formula, space group, experiment, method, result
rutile-type tungsten dioxide, -, WO2 (P21/c): formation enthalpy -589.5 kJ/mol (298.15 K), DFT-PBE, formation energy per atom -1.85 eV per atom
tetragonal ordered BeSe₀.₅S₀.₅, P-4m2, -, DFT-PBE, volume per atom 16.0 Å³ per atom